{"compound": "Re single atom + V_S(top) in free-standing 1H-MoS₂ monolayer", "method": "RPBE on r2SCAN+rVV10 geometries", "remark": "not checked against measurements; from below, a trap on the path costs more to leave; assumes that the spin changes freely", "penetration barrier from above, relative to the landing site [eV]": 3.30, "crossing barrier from the lower face to the upper face, with the landed adatom as initial state [eV]": 0.98}
{"compound": "one Sn atom on free-standing pristine monolayer 1T-PtSe2", "method": "r2SCAN+rVV10", "remark": "not checked against measurements; a trap on the path costs more to leave", "E_b for penetration through the sheet, from the landing site [eV]": 1.55}
{"compound": "single Li atom on unsupported pristine trigonal-prismatic (1H) monolayer MoS₂ at 2% equibiaxial tensile strain", "method": "RPBE on r2SCAN+rVV10 geometries", "remark": "not checked against measurements; the saddle is unconfirmed; assumes that the spin changes freely", "E_b for penetration through the sheet, from the landing site [eV]": 3.92}
{"compound": "single Ca adatom on free-standing graphene with a divacancy whose reconstruction gives three five-membered and three seven-membered rings", "method": "r2SCAN+rVV10", "remark": "not checked against measurements", "E_b for penetration through the sheet, from the landing site [eV]": 8.52}
{"compound": "Al single atom on pristine 1H-phase WSe₂ monolayer, free-standing", "method": "RPBE on r2SCAN+rVV10 geometries", "remark": "not checked against measurements", "E_b for penetration through the sheet, from the landing site [eV]": 2.54}
{"compound": "isolated Ag atom on unsupported graphene with a carbon divacancy", "method": "RPBE on r2SCAN+rVV10 geometries", "remark": "not checked against measurements; a trap on the path costs more to leave; leaving the opening costs more", "E_b for penetration through the sheet, from the landing site [eV]": 0.46}
{"compound": "one Ti atom on free-standing monolayer h-BN with a single B vacancy, at 4% biaxial tension", "method": "r2SCAN+rVV10", "remark": "not checked against measurements; leaving the opening costs more", "E_b for penetration through the sheet, from the landing site [eV]": 0.59}
{"compound": "Y single atom on pristine 1H-phase MoSe₂ monolayer, free-standing", "method": "r2SCAN+rVV10", "remark": "not checked against measurements; assumes that the spin changes freely", "E_b for penetration through the sheet, from the landing site [eV]": 1.80}
{"compound": "one Rh atom on free-standing pristine monolayer 1T-PtSe2", "method": "HSE06+rVV10 on r2SCAN+rVV10 geometries", "remark": "not checked against measurements; may not be converged; a trap on the path costs more to leave", "E_b for penetration through the sheet, from the landing site [eV]": 1.58}
{"compound": "one Li atom on free-standing graphene with a 21.8° tilt boundary of pentagons and heptagons", "method": "rev-vdW-DF2 on r2SCAN+rVV10 geometries", "remark": "not checked against measurements", "E_b for penetration through the sheet, from the landing site [eV]": 3.43}
{"compound": "1T-PtSe₂ monolayer, free-standing, with one top-side Se point vacancy and one Al atom", "method": "HSE06+rVV10 on r2SCAN+rVV10 geometries", "remark": "not checked against measurements; may not be converged; leaving the opening costs more", "penetration barrier from above, relative to the landing site [eV]": 2.83, "crossing barrier from the lower face to the upper face, with the landed adatom as initial state [eV]": 0.18}
{"compound": "single Sn atom on freestanding 1H-MoSe₂ monolayer with an Se divacancy formed by removing the top and bottom Se atoms of one column", "method": "rev-vdW-DF2 on r2SCAN+rVV10 geometries", "remark": "not checked against measurements", "E_b for penetration through the sheet, from the landing site [eV]": 2.55}